First-principles data

With PBEsol, we obtain for Ta at the (310)[001] Σ5 STGB of bcc Mo (1.27 solute atoms per nm²) (remark: the same calculation in r2SCAN missed its lab check; the solute's site lies off the boundary plane) a segregation energy from its most stable site in bulk Mo (negative if bound) (most stable site) of 0.01 eV.